According to optB86b-vdW, monolayer MoSe2 on a polar monolayer of CuBiP2Se6 (2×2 on 1×1 cells, the polar layer strained to fit, the polar layer's dipole towards MoSe2, which lies on its side with the Cu) (remark: not checked against measurements) has a valence band offset (VBO) of MoSe2 measured upward from the polar layer's valence band edge of 0.118 eV, an energy of the highest MoSe2 valence state with respect to the vacuum underneath the polar layer of -5.794 eV, a ΔEC (MoSe2 − polar layer) of 0.355 eV and a MoSe2 conduction band edge position versus the vacuum level outside the polar layer's bottom surface of -4.273 eV.

According to r²SCAN, an O atom (bonded to 1 In and 2 Ga; 2.86 Å from the defect) at interstitial H (charge -1; as H on metal; nearest metals Zn at 1.6 Å, Zn at 1.7 Å, Ga at 3.0 Å, In at 3.1 Å and Zn at 3.1 Å) in amorphous InGaZnO4 of low density (5.24 g/cm³) (remark: such values missed their lab check; a learned potential made the glass; usually not the lowest form at this charge; includes a lasting rearrangement of the glass) has an electric quadrupole coupling constant C_Q of the O-17 nucleus of 5.92 MHz and a quadrupolar asymmetry parameter ηQ of 0.57.

At the optB88-vdW//rev-vdW-DF2 level, CH3C(CH)O* on Cu(111) (remark: the same calculation in rev-vdW-DF2 missed its lab check) shows a ΔEf (vs. CH4(g), H2O(g), H2(g)) of 3.43 eV.

According to LDA, polar orthorhombic (Pca21) HfO2 with Ba on 3.12% of the cation sites and compensating vacancies on 1.56% of the O sites ((111) film at 0% biaxial strain, one quasi-random Hf31BaO63 cell, uniform polarization reversal with oxygen crossing the cation planes, through Pbcm) (remark: the same calculation in r2SCAN+rVV10 missed its lab check; real films switch at far lower fields) has an intrinsic coercive field from the maximum slope of the switching path, forward of 22.1 MV/cm and an intrinsic coercive field for backward switching, from the steepest slope of the energy path of 19.9 MV/cm.

At the PBE0-D3(BJ)/SMD//B3LYP-D4 level, W-O bond breaking by HF(aq) plus H3O⁺(aq) in WO3 modeled as a WO2(OH)-OWO2OH cluster (microsolvated by 3 additional H2O, c(preassociated etchant) = 1 mol/L, entering ligand first adds to the metal center) (remark: this method missed its lab check; the metal has fewer neighbors than in many solids, so may react far more easily than its film; the metal may hold too few waters; ωB97M-V's barriers on metals are below measured ones; forms with a further bridge, which can be much lower, were left out) shows a Gibbs free energy barrier at 25 °C (largest rise from the reactants or any preceding minimum) of 46.9 kJ/mol and a log₁₀(k_TST/s⁻¹) per bond (25 °C, [preassociated etchant] = 1 M) of 4.6.

According to ωB97M-V//ωB97X-D3(BJ), the gas-phase dissociation InF2Br⁻ → InFBr⁻ + F (remark: not checked against measurements) has an energy change on dissociation at 0 K of 3.61 eV.

According to ωB97X-D3(BJ), the reactant complex of the gas-phase reaction HfCpCl3 + B(OH)(OSiH3)2 → Hf(OB(OSiH3)2)Cl3 + CpH (singlet; second reactant: a molecular model of boron's hydroxyl; surface modeled: silica) has a r(Hf–C) of the scissile bond of 2.46 Å, a Hf-C MBO (bond broken on reaction) of 1.91, a r(H–O) of the scissile bond of 0.97 Å, a H-O MBO (bond broken on reaction) of 0.86, a Hf–O separation for the bond created by the reaction of 2.37 Å and a Hf–O Mayer BO (bond made in the reaction) of 0.31.

At the LDA level, wurtzite AlN with 8.33% Zn and 8.33% Zr on the cation sublattice ((0001) film, 0% biaxial strain, one Al40Zn4Zr4N48 SQS, single-domain) (remark: not checked against measurements) shows a 33 component of the piezoelectric stress tensor e of 1.95 C/m2, a 31 component of the piezoelectric stress tensor e of -0.73 C/m2, a 15 component of the piezoelectric stress tensor e of -0.37 C/m2 and an e31,f of -1.50 C/m2.

At the ωB97M-V//r²SCAN+rVV10 with a CCSD(T) cluster correction level, the reaction N-H* + AlMe2(OiPr) → N-AlMe(OiPr)* + CH4 (first ligand exchange) on α-cristobalite SiO2(101) with 4.9 NH2 per nm² (1.63 nm² cell) (remark: r2SCAN+rVV10 missed its lab check on barriers; the surface is metastable, as it has a lower form) shows an activation energy with respect to the adsorbed reactant of 1.48 eV, a transition state energy with respect to the isolated reactants of -0.16 eV and an Eb,rev referenced to the adsorbed products of 2.29 eV.

At the scalar-relativistic ωB97M-V level, an isolated pair of neutral Ga and Os atoms (lowest electronic state found, spin-unrestricted) (remark: unlike r2SCAN's) shows a net number of unpaired electrons at 1.4 Å of 1 and a net number of unpaired electrons at 1.5 Å of 1.

At the RPBE//r²SCAN+rVV10 level, the etch step CH2F2(g) → CH2F (on 1 O and 1 Zn) + F (on 1 Zn) (CH2F2 breaking its C-F bond) on clean wurtzite ZnO(10-10) surface (cell area 1.34 nm²) (remark: not checked against measurements) shows a reaction barrier measured from the adsorbed initial state of 1.36 eV, a barrier height relative to the separated reactants of 1.38 eV and an Ea,rev of 2.28 eV.

According to transition-state theory on r²SCAN+rVV10, the reaction SiMe2Cl2 → SiMe2Cl* + Cl* (SiMe2Cl2 = dichlorodimethylsilane) on a-Al2O3 with an OH site density of 7.2 sites/nm² (at a gas pressure of 10 Pa, in a 1.11 nm² simulation cell) (remark: this method missed its lab check on sticking probabilities; a lower path may exist; a product has no bond to the surface, and might desorb; one patch of a glass that a learned potential made; the product can fall back, so it assumes a further step that takes 1 s; the slab has a lower form; with estimated vibrations) has a common logarithm of the net per-site reaction rate in s⁻¹ at 150 °C, competition from other reactions ignored of -5.0, a common logarithm of the net per-site reaction rate in s⁻¹ at 250 °C, competition from other reactions ignored of -4.2, a common logarithm of the net per-site reaction rate in s⁻¹ at 350 °C, competition from other reactions ignored of -3.6 and a common logarithm of the net per-site reaction rate in s⁻¹ at 450 °C, competition from other reactions ignored of -4.0.

According to r²SCAN+rVV10 with HSE06 band edges, antimony substituting for tungsten in 2H-WS2 [P63/mmc] (at the chemical-potential limit giving the lowest formation energy, Δμ(Sb) = -0.79 eV, Δμ(W) = -2.74 eV (elemental references)) (remark: the defect may not keep this charge in a larger cell; not checked against measurements) has an E_f(q = -3, EF = E_VBM) of 7.66 eV.

According to r²SCAN+rVV10, a C atom (bonded to H and 2 C; one of 2 alike) of intact adsorbed NiCp2 on bare RuAl(110) surface (areal coverage of 1.00 per square nanometer) (remark: partly dissociated, with a bond stretched by over 18%) has a bond distance R(C–H) of 1.09 Å, a C-C bond length (min) of 1.38 Å, a maximum C–C bond length of 1.48 Å and a vertical position with respect to the top non-H surface atom prior to adsorption of 2.4 Å.

According to r²SCAN+rVV10//rev-vdW-DF2, the decomposition of surface-bound Ir(C2H5)Cl2 to surface-bound Ir(C2H4)Cl2 and hydrogen adatom on Ir(111) (remark: this method puts whole depositions too far uphill) has a ΔE_rxn (species adsorbed separately) of -0.39 eV.

At the B2GP-PLYP-D3(BJ)//ωB97X-D3(BJ) level, the gas-phase dissociative ionization e⁻ + Hf(OEt)3 → Hf(OEt)2⁺ + OEt + 2 e⁻ (remark: not checked against measurements; a structure keeps a stray imaginary mode) shows a thermochemical reaction threshold ΔE(0 K) of 10.93 eV.